GGA-PBE gives La2AuZn [P4/mmm] (+0.8% biaxial strain in the (001) plane) (remark: doubtful) an energy relative to the unstrained cell of 0.803 meV/atom.
LDA gives Ba₂F₂ClI [P4mm] (uniaxial strain ∥ [110]: +0.5%) an energy relative to the unstrained cell of 0.126 meV/atom and a uniaxial stress, positive in tension of 0.271 GPa.
PET-OMat-S (machine-learned potential) gives Y₉Sc₂InN₁₂ [C2/m] (uniaxial strain ∥ [001]: +1%) an energy relative to the unstrained cell of 1.218 meV/atom and a uniaxial stress, positive in tension of 2.829 GPa.
GGA-PBEsol predicts that Mo₇CrN₈ [P3m1] (under biaxial strain of +3.6% in the (0001) plane) has an energy relative to the unstrained cell of 41.60 meV/atom and a mean in-plane stress, positive in tension of 17.76 GPa.
GGA-PBEsol predicts that LuGa₂AlS₆ [R3] (under biaxial strain of +4.5% in the (0001) plane) (remark: doubtful) has an energy relative to the unstrained cell of 37.66 meV/atom.
PET-OMAD-S (machine-learned potential) gives ZrSnHf₂Si₂O₁₂ [C2] (uniaxial strain ∥ [010]: -3%) an energy relative to the unstrained cell of 2.159 meV/atom and a uniaxial stress, positive in tension of -1.082 GPa.
MACE-MPA-0 (machine-learned potential) gives Cu₂ZrP₂ [P-3m1] (under biaxial strain of -0.8% in the (0001) plane) an energy relative to the unstrained cell of 1.548 meV/atom and a mean in-plane stress, positive in tension of -2.016 GPa.
PET-MAD-S 1.6 (machine-learned potential) predicts that TiCrAlC [P-3m1] (+1% biaxial strain in the (0001) plane) has an energy relative to the unstrained cell of 1.713 meV/atom and a mean in-plane stress, positive in tension of 2.170 GPa.
MACE-MPA-0 (machine-learned potential) gives HfNbTi₂O₈ [Pmmm] (under biaxial strain of -2% in the (100) plane) an energy relative to the unstrained cell of 8.304 meV/atom and a mean in-plane stress, positive in tension of -5.860 GPa.
PET-MAD-S 1.6 (machine-learned potential) gives TiSnO₄ [Pnc2] (uniaxial strain ∥ [010]: -1.6%) an energy relative to the unstrained cell of 1.440 meV/atom and a uniaxial stress, positive in tension of -2.567 GPa.
PET-OMat-S (machine-learned potential) predicts that SnSi₂Ge₃ [P3m1] (under biaxial strain of -2.4% in the (11-20) plane) has an energy relative to the unstrained cell of 11.73 meV/atom and a mean in-plane stress, positive in tension of -3.224 GPa.
GGA-PBEsol gives ordered Cd₀.₅Zn₀.₅WO₄ [P2] (+1.6% (100) biaxial strain, out-of-plane dimension fixed) an energy relative to the unstrained cell of 5.177 meV/atom and a mean in-plane stress, positive in tension of 4.587 GPa.
PET-MAD-S 1.6 (machine-learned potential) predicts that a two-dimensional structure of NbSSe (uniaxially strained in-plane by +1.5%, normal to a shortest lattice vector) has an energy relative to the unstrained cell of 1.411 meV/atom and a uniaxial stress, positive in tension of 0.867 N/m.
CHGNet 0.3.0 (machine-learned potential) gives L12 AuCu₃ (uniaxial strain ∥ [001]: +1%) an energy relative to the unstrained cell of 0.206 meV/atom and a uniaxial stress, positive in tension of 0.486 GPa.
PET-OMat-S (machine-learned potential) gives SrBiFeMnO6 [R3] (-4.5% uniaxial strain along [0001]) an energy relative to the unstrained cell of 15.87 meV/atom and a uniaxial stress, positive in tension of -9.505 GPa.
PET-OMat-S (machine-learned potential) gives CrTiCN [Cm] (+1.2% [001]/[010] shear strain) an energy relative to the unstrained cell of 0.403 meV/atom and a shear stress of 1.058 GPa.
GGA-PBEsol gives Cs5ClBr4 [I4/m] (+3% shear strain between [100] and [001]) an energy relative to the unstrained cell of 0.399 meV/atom and a shear stress of 0.094 GPa.
PET-MAD-S 1.6+D3(BJ) (machine-learned potential) gives WMo3S3Se5 [P3m1] (+4.5% shear strain between [0001] and [1-100]) an energy relative to the unstrained cell of -0.549 meV/atom and a shear stress of -0.309 GPa.
PW91 gives AgAsO₂ [C2] (uniaxial strain ∥ [001]: +1.5%) an energy relative to the unstrained cell of 0.534 meV/atom and a uniaxial stress, positive in tension of 0.661 GPa.
r²SCAN predicts that ordered Ge₀.₅Si₀.₅O₂ [Cmmm] (uniaxial strain ∥ [100]: -1.2%) has an energy relative to the unstrained cell of 2.063 meV/atom and a uniaxial stress, positive in tension of -6.557 GPa.
PET-OMAD-S (machine-learned potential) predicts that TaNb₂N₃ [Cm] (under biaxial strain of -2.4% in the (001) plane) has an energy relative to the unstrained cell of 25.62 meV/atom and a mean in-plane stress, positive in tension of -16.75 GPa.
r²SCAN gives brownmillerite Sr₂In₂O₅ (uniaxial strain ∥ [100]: +1.6%) an energy relative to the unstrained cell of 1.158 meV/atom and a uniaxial stress, positive in tension of 1.668 GPa.
PET-OMat-S (machine-learned potential) gives TiMn₂ Laves phase (under biaxial strain of -2.25% in the (0001) plane) an energy relative to the unstrained cell of 12.47 meV/atom and a mean in-plane stress, positive in tension of -7.247 GPa.
GFN1-xTB (tight binding) predicts that Ge₉Si₅ [R3m] (under biaxial strain of -0.8% in the (0001) plane) has an energy relative to the unstrained cell of 1.446 meV/atom and a mean in-plane stress, positive in tension of -1.246 GPa.
LDA predicts that cubic BaCl2 [Fm-3m] (+0.5% uniaxial strain along [001]) has an energy relative to the unstrained cell of 0.084 meV/atom and a uniaxial stress, positive in tension of 0.222 GPa.
GGA-PBEsol gives SiO₂ [P6₂22] (+3.6% [0001]/[11-20] shear strain) an energy relative to the unstrained cell of 0.984 meV/atom and a shear stress of 0.973 GPa.
PET-MAD-S 1.6 (machine-learned potential) gives C49 TiSi2 [Cmcm] (+1.5% biaxial strain in the (010) plane) an energy relative to the unstrained cell of 6.440 meV/atom and a mean in-plane stress, positive in tension of 4.847 GPa.
LDA gives w-BN [P63mc] (+3% biaxial strain in the (0001) plane, other dimensions held) an energy relative to the unstrained cell of 34.06 meV/atom and a mean in-plane stress, positive in tension of 29.54 GPa.
PET-OMAD-S (machine-learned potential) gives Ba₂LaTaO₆ [C2/m] (under biaxial strain of +2% in the (001) plane) an energy relative to the unstrained cell of 5.623 meV/atom and a mean in-plane stress, positive in tension of 2.785 GPa.
MEAM (force field) gives CoFe [Cmmm] (+1% uniaxial strain along [001]) an energy relative to the unstrained cell of 0.798 meV/atom and a uniaxial stress, positive in tension of 2.252 GPa.
GGA-PBEsol predicts that ordered Hg₀.₄Mg₀.₆S₀.₈Se₀.₂ [R3m] (under biaxial strain of -2% in the (0001) plane) has an energy relative to the unstrained cell of 5.429 meV/atom and a mean in-plane stress, positive in tension of -1.760 GPa.
GGA-PBE predicts that LuAuGe [P6₃mc] (uniaxial strain ∥ [0001]: +1%) has an energy relative to the unstrained cell of 0.636 meV/atom and a uniaxial stress, positive in tension of 1.053 GPa.